PtCu6(10-11) slab [R-3m], 3.5 Å film / r²SCAN+D3(BJ) / surface energy: 2.11 J/m²
V2CoPd [P4/mmm], (110) surface, 3.7 Å film / r²SCAN+rVV10 / surface energy: 2.83 J/m²